Simulation summary

| Compound | Symmetry | Case | Method | Remark | ²⁷Al isotropic hyperfine coupling constant [MHz] | b(²⁷Al) = (A∥ − A_iso)/2 [MHz] |
|---|---|---|---|---|---|---|
| wurtzite AlN | P63mc | Mg on Al's site next to Zn on Al's site, charge 0, spin 1, about Cs symmetry, nucleus: Al with 4 N at 1.84 to 1.92 Å, 3.84 Å from the atom with the most spin, mean of 2 alike | r2SCAN on HSE06 geometries | the isotropic part lacks core polarization | -10.8 | 0.39 |